Computed values

[scalar-relativistic r2SCAN] an isolated pair of neutral Ni and Tc atoms, lowest electronic state found, the interaction energy over the bare nuclei's repulsion (remark: not checked against measurements): screening function φ(0.3 Å) = 0.134, screening function φ(0.35 Å) = 0.105, screening function φ(0.4 Å) = 0.0832, screening function φ(0.45 Å) = 0.0667, screening function φ(0.5 Å) = 0.0543, screening function φ(0.6 Å) = 0.0352
[scalar-relativistic r2SCAN] isolated neutral S–Sb atom pair, lowest state found, E_int/Vnn, with Vnn the nuclear repulsion energy (remark: not checked against measurements): screening function φ(0.6 Å) = 0.0453, screening function φ(0.7 Å) = 0.0317, screening function φ(0.8 Å) = 0.0220, screening function φ(0.9 Å) = 0.0157, screening function φ(1 Å) = 0.0115, screening function φ(1.1 Å) = 0.00845
[scalar-relativistic r2SCAN] an isolated pair of neutral Cu and As atoms, lowest electronic state found, the interaction energy over the bare nuclei's repulsion (remark: not checked against measurements): screening function φ(2 Å) = -0.000310
[scalar-relativistic r2SCAN] isolated neutral Be–B atom pair, lowest state found, E_int/Vnn, with Vnn the nuclear repulsion energy (remark: not checked against measurements): screening function φ(0.6 Å) = 0.0976, screening function φ(0.7 Å) = 0.0770, screening function φ(0.8 Å) = 0.0615, screening function φ(0.9 Å) = 0.0480, screening function φ(1 Å) = 0.0359, screening function φ(1.1 Å) = 0.0241
[scalar-relativistic r2SCAN] isolated neutral Be–Ir atom pair, lowest state found, E_int/Vnn, with Vnn the nuclear repulsion energy (remark: not checked against measurements): screening function φ(0.45 Å) = 0.0680, screening function φ(0.5 Å) = 0.0550, screening function φ(0.6 Å) = 0.0370
[scalar-relativistic r2SCAN] an isolated pair of neutral Mo and Ta atoms, lowest electronic state found, the interaction energy over the bare nuclei's repulsion (remark: not checked against measurements): screening function φ(0.35 Å) = 0.0813, screening function φ(0.4 Å) = 0.0637, screening function φ(0.45 Å) = 0.0502, screening function φ(0.5 Å) = 0.0392, screening function φ(0.6 Å) = 0.0247, screening function φ(0.7 Å) = 0.0164
[scalar-relativistic r2SCAN] an isolated pair of neutral Zr and Nb atoms, lowest electronic state found, the interaction energy over the bare nuclei's repulsion (remark: not checked against measurements; r2SCAN's free Zr atom has a configuration that isn't the lowest in CCSD(T)): screening function φ(1.6 Å) = 0.000418, screening function φ(1.8 Å) = -6.53e-05, screening function φ(2 Å) = -0.000239
[scalar-relativistic r2SCAN] isolated neutral K–In atom pair, lowest state found, E_int/Vnn, with Vnn the nuclear repulsion energy (remark: not checked against measurements): screening function φ(2 Å) = 0.000617, screening function φ(2.2 Å) = 0.000324, screening function φ(2.4 Å) = 0.000145, screening function φ(2.6 Å) = 3.84e-05, screening function φ(2.8 Å) = -3.84e-05, screening function φ(3 Å) = -0.000108
[scalar-relativistic r2SCAN] isolated neutral Na–Xe atom pair, lowest state found, E_int/Vnn, with Vnn the nuclear repulsion energy (remark: not checked against measurements): screening function φ(0.6 Å) = 0.0474, screening function φ(0.7 Å) = 0.0346, screening function φ(0.8 Å) = 0.0247, screening function φ(0.9 Å) = 0.0175, screening function φ(1 Å) = 0.0126, screening function φ(1.1 Å) = 0.00937
[scalar-relativistic r2SCAN] an isolated pair of neutral B and Ar atoms, lowest electronic state found, the interaction energy over the bare nuclei's repulsion (remark: not checked against measurements): screening function φ(0.07 Å) = 0.625, screening function φ(0.1 Å) = 0.530, screening function φ(0.125 Å) = 0.467, screening function φ(0.15 Å) = 0.416, screening function φ(0.2 Å) = 0.338, screening function φ(0.25 Å) = 0.275
[scalar-relativistic r2SCAN] isolated neutral He–Y atom pair, lowest state found, E_int/Vnn, with Vnn the nuclear repulsion energy (remark: not checked against measurements): screening function φ(2.2 Å) = 0.000719, screening function φ(2.4 Å) = 0.000562, screening function φ(2.6 Å) = 0.000454, screening function φ(2.8 Å) = 0.000365, screening function φ(3 Å) = 0.000287, screening function φ(3.25 Å) = 0.000207
[scalar-relativistic r2SCAN] isolated neutral Ne–Lu atom pair, lowest state found, E_int/Vnn, with Vnn the nuclear repulsion energy (remark: not checked against measurements): screening function φ(0.25 Å) = 0.166, screening function φ(0.3 Å) = 0.129, screening function φ(0.35 Å) = 0.0997, screening function φ(0.4 Å) = 0.0782, screening function φ(0.45 Å) = 0.0625, screening function φ(0.5 Å) = 0.0505